Calculated properties

## Er2V2O7 (Fd-3m), (111) surface
DFT (r2SCAN) results
γ_surf: 0.98 J m-2

## LiMg₂AlTeSe₃ (R3̄m, rhombohedral)
r2SCAN+rVV10 results
crystallographic density Dx: 3.99 g/cm³
E_hull (compound itself excluded from the hull): 75 meV/atom
cohesive energy (E_coh): 3.63 eV/atom

## NaCa₃Mn₄HSi₈O₂₃ (P1, triclinic)
r2SCAN+U results
magnetic moment: 0.00 μB per atom

## KCuU2V2O12 (P21/c)
DFT (r2SCAN) results
E_hull (compound itself excluded from the hull): 29 meV/atom